{"formula": "Y3ZrPt12", "sg": "P4/mmm", "case": "(112) surface", "xc": "r2SCAN", "surface formation energy [J/m^2]": 1.97}
{"formula": "Ba₄₀RuBi₁₆O₁₅", "sg": "I4mm, no. 107", "case": "(112)-oriented surface", "xc": "r2SCAN+rVV10", "remark": "may be polar", "surface formation energy [J/m^2]": 0.61}
{"formula": "Gd₇AlTaV₇O₃₂", "sg": "Fmm2, no. 42", "case": "(120)-oriented surface", "xc": "r2SCAN", "surface formation energy [J/m^2]": 0.87}
{"formula": "NaBiTe₂", "sg": "C2/c, no. 15", "case": "(221)-oriented surface", "xc": "r2SCAN+rVV10", "surface formation energy [J/m^2]": 0.33}
{"formula": "K₆LiAl₃Ge₂O₁₂", "sg": "P1, no. 1", "case": "(012)-oriented surface", "xc": "r2SCAN", "remark": "perhaps lowered by a distortion", "surface formation energy [J/m^2]": 0.90}
{"formula": "TlSbO₃", "sg": "Fd3̄m, no. 227", "case": "(331)-oriented surface", "xc": "r2SCAN+rVV10", "remark": "may be polar", "surface formation energy [J/m^2]": 1.17}
{"formula": "PdRhTe₂", "sg": "P3̄m1, no. 164", "case": "(101̄1)-oriented surface", "xc": "r2SCAN", "surface formation energy [J/m^2]": 0.44}
{"formula": "ordered Mg₀.₅Hg₀.₂₅Zn₀.₂₅Se", "sg": "I4̄2m, no. 121", "case": "(102)-oriented surface", "xc": "r2SCAN+rVV10", "surface formation energy [J/m^2]": 0.53}
{"formula": "4H-barium germanate", "case": "(101̄2)-oriented surface", "xc": "r2SCAN", "surface formation energy [J/m^2]": 0.68}
{"formula": "Mg2Ni3Pt", "sg": "R-3m", "case": "(11-23) surface", "xc": "r2SCAN", "surface formation energy [J/m^2]": 1.84}
{"formula": "HoErOsB6", "sg": "Pbam", "case": "(231) surface", "xc": "LDA", "surface formation energy [J/m^2]": 2.81}
{"formula": "BaLa₂O₄", "sg": "R3̄m, no. 166", "case": "(011̄2)-oriented surface", "xc": "r2SCAN+rVV10", "surface formation energy [J/m^2]": 0.97}
{"formula": "TiFeCo2", "sg": "P4/mmm", "case": "(111) surface", "xc": "r2SCAN", "surface formation energy [J/m^2]": 2.61}
{"formula": "SrAl2Ge2", "sg": "P-3m1", "case": "(01-12) surface", "xc": "r2SCAN", "surface formation energy [J/m^2]": 0.80}
{"formula": "Rb₂PtTe₂", "sg": "Immm, no. 71", "case": "(010)-oriented surface", "xc": "r2SCAN+rVV10", "surface formation energy [J/m^2]": 0.45}
{"formula": "kesterite Cu₂ZnSiTe₄", "case": "(100)-oriented surface", "xc": "r2SCAN", "surface formation energy [J/m^2]": 0.56}